First-principles data

Task: estimate the HSE06, on the structure from r2SCAN result for β-carborundum.
Answer: electronic permittivity in HSE06 6.39
Experimentally, it has an electronic permittivity of 6.5 (3C).